Compound	Symmetry	System	Method	Remark	Result
YGaSe3	Pnma	-	r²SCAN	-	density 5.691 g/cm³; mean distance to the nearest neighbour 2.598 Å; lattice constant a 7.314 Å; lattice constant b 9.588 Å; lattice constant c 6.584 Å; mean distance from the Se site to its first shell of neighbours 2.675 Å
Zr5Se4	I4/m	-	LAK	-	calculated band gap 0.00 eV
hexagonal U-Pt-Sn compound UPt₂Sn	P6₃/mmc	+0.8% biaxial strain in the (0001) plane	PBEsol	-	strain normal to the (0001) plane -1.217 %
monoclinic Ca-Mg-Ag-Au compound CaMgAg₂Au₃	C2	-	N12	doubtful	density of states within about 0.2 eV of the Fermi level 0.347 states/eV per atom
tetragonal tantalum nickel silicide TaNi₆Si	P4/mmm	-	LAK	doubtful: it includes the strain energy of another functional's geometry	formation energy -0.24 eV/atom
rhombohedral Fe-Cr compound Fe₇Cr₆	R-3m	+1% biaxial strain in the (0001) plane	r²SCAN	-	density of states within about 0.4 eV of the Fermi level 0.976 states/eV per atom; spin polarisation near the Fermi level 28.30 %; largest spin moment on one atom 3.396 μB; energy relative to the unstrained cell 0.925 meV/atom; mean in-plane stress, positive in tension 1.604 GPa
monoclinic TiPbGeO₅	C2/c	at 4 GPa	HSE06	-	calculated band gap 3.03 eV
rhombohedral manganese molybdenum nitride Mn₂MoN	R-3m	-	RPA@PBEsol	not the ground state; doubtful: it includes the strain energy of another functional's geometry	formation energy -0.01 eV/atom
tetragonal MoSrAsO₂	P4/mmm	-	PBEsol	-	volume 16.2 Å³/atom
VCoNiSi3	R3m	+0.75% uniaxial strain along [1-100]	r²SCAN	-	onset of strong absorption (10 per μm) 1.230 eV; reflectance at 589 nm 50.27 %; refractive index at 589 nm 4.700; extinction coefficient at 589 nm 2.304; refractive index at 193 nm 1.787; extinction coefficient at 193 nm 2.591
rhombohedral sodium silver thallium fluoride Na₂AgTlF₆	R3	-	PBEsol	-	mean electron effective mass 0.57 m_e
orthorhombic Ru-Pt-Ag compound Ru₂Pt₃Ag₃	Pmm2	-	HSE12	-	net magnetic moment 0.77 μB/atom
orthorhombic Ga₄InAlCu₂La₂	Pmm2	-1.5% biaxial strain in the (100) plane	WC+SOC	-	density of states within about 0.2 eV of the Fermi level 0.290 states/eV per atom
orthorhombic scandium selenide ScSe₃	Cmcm	+2.4% uniaxial strain along [010]	LDA	-	calculated band gap 0.00 eV
cubic potassium barium phosphide KBaP	F-43m	+1.2% biaxial strain in the (110) plane	PET-MAD-S 1.6 (machine-learned potential)	-	energy relative to the unstrained cell 1.390 meV/atom; mean in-plane stress, positive in tension 0.508 GPa
tetragonal PuNTe	P4/nmm	+3% biaxial strain in the (001) plane	LDA	-	net magnetic moment 1.17 μB/atom